Computed values

According to RPBE//rev-vdW-DF2, the reaction Al(CH3CH(CH2)CH3)(iPr-amd)* → Al(CH3CH(CH2)CH3)* + iPr-amd* on Al/Cu-terminated η2-CuAl(001) (axes b < c < a) (iPr-amd: N,N'-diisopropylacetamidinate) (remark: this method puts whole depositions too far uphill) has a Δ$_{r}$E for separately adsorbed species of -0.48 eV.
At the optB88-vdW//rev-vdW-DF2 level, the CH$_{3}$OH* → CH$_{3}$* + OH* step on p-cymene-precovered Ru(10$\bar{1}$5) (0.6 cymene nm⁻²) (1.69 nm² cell, cymene: p-cymene) (remark: not checked against measurements; the search may have missed a lower arrangement of the layer) shows a Δ$_{r}$E for separately adsorbed species of -1.30 eV.
According to RPBE//rev-vdW-DF2, the reaction Co(iPr-dad)2* → Co(iPr-dad)* + iPr-dad* on Co/Si-terminated CoSi2(110) (iPr-dad: 1,4-diisopropyl-1,4-diazabutadiene) (remark: this method puts whole depositions too far uphill) has a Δ$_{r}$E for separately adsorbed species of -2.67 eV.
At the rev-vdW-DF2//r2SCAN+rVV10 level, the etch step (*Ge)GeF3 + HF(g) + H2O(g) → *GeH + GeF4(g) + H2O(g) (HF breaking the last Ge-Ge back bond, with H2O as the proton's relay; once the site has reacted with 2 HF) on H-Ge(111) surface with each top Ge atom singly terminated (1.25 nm² cell) (remark: not checked against measurements; may include the relief of strain in an etched pit; other bonds change too; the product probably lies well above its usual form) shows an E(separated products) − E(separated reactants) of 1.23 eV.
At the optB88-vdW//rev-vdW-DF2 level, the elementary step PF$_{2}$O* + * → PF$_{2}$* + O* on Rh(100) (remark: not checked against measurements) shows a Δ$_{r}$E for separately adsorbed species of 0.42 eV.
At the RPBE//rev-vdW-DF2 level, splitting of chemisorbed CH$_{3}$NHCH$_{2}$CH$_{2}$N(CH$_{3}$)CH$_{3}$ into adsorbed CH$_{3}$N(CH$_{3}$)CH$_{2}$CH$_{2}$NCH$_{3}$ and a hydrogen adatom on Al-terminated Ni$_{2}$Al$_{3}$(10$\bar{1}$1) (remark: not checked against measurements) shows a Δ$_{r}$E for separately adsorbed species of -0.70 eV.
At the r2SCAN+rVV10//rev-vdW-DF2 level, the reaction Ir(Cp)* → Ir* + (Cp)* on Ir(100) (remark: this method puts whole depositions too far uphill) shows a Δ$_{r}$E for separately adsorbed species of -0.14 eV.
According to rev-vdW-DF2, loss of the Cp ligand from surface-bound AlCpCl2, with AlCl2 and Cp both left adsorbed, on Al/Ru-terminated RuAl(110) (remark: this method puts whole depositions too far uphill; an adsorbate's ring lies on the surface, and has nearly left its metal) has a Δ$_{r}$E for separately adsorbed species of 0.15 eV.
At the optB88-vdW//rev-vdW-DF2 level, SiH$_{2}$I(ads) → SiHI(ads) + H(ads) on HfSi(210) (Si termination, b < c < a setting) (remark: not checked against measurements) shows a Δ$_{r}$E for separately adsorbed species of 0.13 eV.
At the HSE06-D3(BJ)//r2SCAN+rVV10 with a CCSD(T) cluster correction level, the etch step (*Si)2(*SiF)GeF + F(g) → (*Si)(*SiF)GeF2 + *Si• (F• breaking the Ge-Si back bond, from the Ge side; Ge in place of the reacting Si atom) on Si(100)-(2×1), with one F on each dimer atom (1.18 nm² cell) (remark: not checked against measurements; its electronic state is in doubt) shows an E(product) − E(separated reactants) of -2.60 eV.
According to r2SCAN+rVV10//rev-vdW-DF2, the reaction Co(CH3N(CH2)CH2CH2N(CH3)CH3)* → Co* + CH3N(CH2)CH2CH2N(CH3)CH3* on Al/Co-terminated CoAl(110) precovered with 4.4 AlCl per nm² (0.91 nm² cell) (remark: this method puts whole depositions too far uphill; the energy of spin polarization is rev-vdW-DF2's; the slab's lower magnetic state isn't used) has a Δ$_{r}$E for separately adsorbed species of 0.48 eV.
At the optB88-vdW//rev-vdW-DF2 level, the dissociation of adsorbed Ti(CH$_{3}$)Cl$_{3}$ into adsorbed TiCl$_{3}$ and CH$_{3}$ on the Al-terminated Al$_{3}$Ti(110) surface (remark: this method puts whole depositions too far uphill) shows a Δ$_{r}$E for separately adsorbed species of 0.35 eV.
At the RPBE//rev-vdW-DF2 level, the surface step SiH$_{3}$CH$_{3}$(ads) → CH$_{3}$(ads) + SiH$_{3}$(ads) on Ni/Si-terminated NiSi(111) with a preadsorbed Cp coverage of 1.9 nm⁻² (1.54 nm² cell) (remark: not checked against measurements; an adsorbed state may be short-lived) shows a Δ$_{r}$E for separately adsorbed species of -1.07 eV.
At the optB88-vdW//rev-vdW-DF2 level, the dissociation of adsorbed SiClF$_{2}$ into adsorbed SiF$_{2}$ and adsorbed Cl on the Si-terminated (021) surface of ZrSi$_{2}$ (c < a < b setting) (remark: not checked against measurements) shows a Δ$_{r}$E for separately adsorbed species of -0.48 eV.
According to optB88-vdW//rev-vdW-DF2, the reaction Si2H6* + Cl* → SiH3SiH2* + HCl* on Si-terminated PtSi(011) (axes b < a < c) precovered with 6.3 Cl per nm² (1.58 nm² cell) (remark: not checked against measurements; the layer rearranges into a higher form than its reference, and a lower one may exist) has a Δ$_{r}$E for separately adsorbed species of 0.50 eV.
At the rev-vdW-DF2 level, the splitting of adsorbed HCHO into adsorbed HCO and one hydrogen adatom on the nitrogen-terminated (10$\bar{1}$1) plane of epsilon-phase TaN (remark: not checked against measurements) shows a Δ$_{r}$E for separately adsorbed species of -0.71 eV.
At the r2SCAN+rVV10//rev-vdW-DF2 level, the reaction Si2H6* → SiH3SiH2* + H* on Ni-terminated δ-Ni2Si(100) (axes b < a < c) precovered with 5.7 Cl per nm² (1.05 nm² cell) (remark: not checked against measurements; the layer rearranges into a higher form than its reference, and a lower one may exist; it may split as it lands; an adsorbate has partly split) shows a Δ$_{r}$E for separately adsorbed species of -0.74 eV.
At the r2SCAN+rVV10//rev-vdW-DF2 level, the reaction SiH3N(CH3)2* → SiH2N(CH3)2* + H* on Si/Ti-terminated Ti5Si3(0001) (remark: not checked against measurements; run without spin, with rev-vdW-DF2's change with spin added; the program warned about an electronic state) shows a Δ$_{r}$E for separately adsorbed species of -1.26 eV.
According to rev-vdW-DF2//r2SCAN+rVV10, the etch step (*N)SiF3 + H(g) → *NH + SiF3(g) (H• breaking the last Si-N back bond, from the N side; once the site has reacted with 2 HF) on β-Si$_{3}$N$_{4}$(0001) surface with 6.0 F atoms and 6.0 NH groups per nm² (1.50 nm² cell) (remark: not checked against measurements) has an E(separated products) − E(separated reactants) of -0.06 eV.
At the HSE06-D3(BJ)//r2SCAN+rVV10 level, the etch step (*Ge)(*GeBr)(*Si)SiBr → (*Ge)(*Si)SiBr2 + *Ge (Br moving from its neighbour; once the site has reacted with 1 Br2) on Si$_{0.5}$Ge$_{0.5}$(100)-p(2×2) buckled-dimer surface, no adsorbates (1.22 nm² cell) (remark: not checked against measurements; one random arrangement of the alloy; other bonds change too) shows a reaction energy (to the product, at the best site found) of 2.45 eV.
At the rev-vdW-DF2 level, CH$_{3}$CH$_{2}$I(ads) → CH$_{3}$CHI(ads) + H(ads) on Mo(110) at an I precoverage of 5.3 nm⁻² (1.12 nm² cell) (remark: not checked against measurements; the layer rearranges into a higher form than its reference, and a lower one may exist) shows a Δ$_{r}$E for separately adsorbed species of 0.47 eV.
According to r2SCAN+rVV10//rev-vdW-DF2, the reaction Al(Me-amd)(CH3)* → Al(Me-amd)* + CH3* on Al-terminated NiAl(100) (Me-amd: N,N'-dimethylacetamidinate) (remark: this method puts whole depositions too far uphill) has a Δ$_{r}$E for separately adsorbed species of -0.02 eV.
According to RPBE//rev-vdW-DF2, the reaction CH2CH* → C2H2* + H* on Al-terminated D023-ZrAl3(110) (remark: not checked against measurements) has a Δ$_{r}$E for separately adsorbed species of 0.09 eV.
According to rev-vdW-DF2, the reaction CH$_{3}$CH(C)NCHCNC(CH$_{2}$)CH$_{2}$* + O* → CH$_{3}$CH(C)NCHCNC(CH)CH$_{2}$* + OH* on the Ni(111) surface (remark: not checked against measurements) has a Δ$_{r}$E for separately adsorbed species of 0.65 eV.